Calculated properties

monoclinic In1 Lu1 O7 Si2 (space group C2) by DFT-r2SCAN => mean distance from the In site to its 6 nearest neighbours 2.177 Å
monoclinic ordered YIn1.5Al0.5N3 (space group Cm) by DFT-r2SCAN => mean distance from the In site to its 6 nearest neighbours 2.374 Å